First-principles data

crystal  space group  system  method  remark  net spin moment [μ_B/atom]
(100)-oriented tetragonal Pt8Ni surface  I4/mmm, tetragonal  thickness t = 4.1 Å  PBEsol+SOC  doubtful  0.16
(101)-oriented tetragonal FeIn2S4 surface  I-42m, tetragonal  thickness t = 9.9 Å  PBEsol  -  0.57
tetragonal YbFe4Ge2  P42/mnm, tetragonal  -  HSE06  -  1.54
cubic PuZn2  Fd-3m, cubic  -  PBEsol  -  1.80
BaNiO2  -  (100)-cut slab, ~14 Å thick, outermost O replaced by S  vdW-DF-cx  -  0.00
tetragonal SmMoO4  I41/amd, tetragonal  -  HSE12s  -  1.00
tetragonal SrMnSb2  P4/nmm, tetragonal  -  BLYP  not the ground state  0.87
rhombohedral InCrO2  R-3m, rhombohedral  -  HSE06  -  0.75
(110)-oriented tetragonal Sc5CoAg4 surface  P4/mmm, tetragonal  thickness t = 9.2 Å  PBEsol  -  0.00
orthorhombic NbV3S8  Imm2, orthorhombic  -  rVV10  -  0.27
(101)-oriented tetragonal Mn3B2 surface  P4/mbm, tetragonal  thickness t = 3.8 Å  HSE06  -  1.83
(10-10)-oriented hexagonal Sc3MnAl3Si2 surface  P-62m, hexagonal  thickness t = 22.8 Å  LDA  not the ground state  0.17
rhombohedral PdRuF6  R-3, rhombohedral  -  r2SCAN  -  0.00
(001)-oriented orthorhombic AgCuF3 surface  Pnma, orthorhombic  thickness t = 8.3 Å  r2SCAN  doubtful  0.20
(100)-oriented orthorhombic LaVO3 surface  -  thickness t = 8.2 Å  PBEsol  not the ground state  0.40
(001)-oriented monoclinic NiSiO3 surface  C2/c, monoclinic  thickness t = 9.7 Å  r2SCAN+rVV10  -  0.40